hybrid DFT (HSE06) gives a C_Al-Mg_Al pair in alpha-aluminum oxide (charge +1, spin 1/2, about C1 symmetry, nucleus: O with 3 Al at 1.77 to 1.87 Å, 2.61 Å from the atom with the most spin) an isotropic ¹⁷O hyperfine coupling a of -7.99 MHz, an axial ¹⁷O hyperfine coupling b (A∥ = a + 2b) of -5.80 MHz, a quadrupole coupling eQVzz/h of ¹⁷O of 3.87 MHz, a field-gradient asymmetry η of 0.28, a net spin on the atom (in its Voronoi cell) of 0.031 electrons and a net s spin on the atom (in its PAW sphere) of 0.001 electrons.
PBEsol on HSE06 geometries predicts that Ca on Zr's site next to Cl on O's site in monoclinic ZrO2 [P21/c] (charge 0, spin 1/2, on the O site with 3 Zr at a mean 2.09 Å, about C1 symmetry, nucleus: O with 2 Zr at 2.13 to 2.22 Å, 1 Ca at 2.31 Å, 1 Cl at 2.43 Å and 1 O at 2.44 Å, with the most spin) (remark: this charge is never the stable one) has an isotropic ¹⁷O hyperfine coupling a of -24.8 MHz, an axial ¹⁷O hyperfine coupling b (A∥ = a + 2b) of -89.6 MHz, a quadrupole coupling eQVzz/h of ¹⁷O of -9.29 MHz and a net spin on the atom (in its Voronoi cell) of 0.580 electrons.
r2SCAN on HSE06 geometries gives Mg on Hf's site next to Zr on Hf's site in monoclinic HfO2 [P21/c] (charge -1, spin 1/2, about C1 symmetry, nucleus: O with 1 Zr at 1.97 Å, 1 Mg at 2.02 Å and 1 Hf at 2.07 Å, 2.77 Å from the atom with the most spin) (remark: this charge is never the stable one; in a test radical the isotropic part was over 25% off the all-electron value) an isotropic ¹⁷O hyperfine coupling a of -7.31 MHz and an axial ¹⁷O hyperfine coupling b (A∥ = a + 2b) of -5.89 MHz.
hybrid DFT (HSE06) gives Ca on Ga's site in beta-Ga2O3 [C2/m] (charge +1, spin 1, on the Ga site with 6 O at a mean 2.00 Å, about C1 symmetry, nucleus: O with 3 Ga at 1.91 to 2.06 Å, 4.92 Å from the atom with the most spin) an isotropic ¹⁷O hyperfine coupling a of -37.3 MHz, an axial ¹⁷O hyperfine coupling b (A∥ = a + 2b) of -31.5 MHz, a quadrupole coupling eQVzz/h of ¹⁷O of -2.50 MHz, a field-gradient asymmetry η of 0.27, a net spin on the atom (in its Voronoi cell) of 0.384 electrons and a net s spin on the atom (in its PAW sphere) of 0.012 electrons.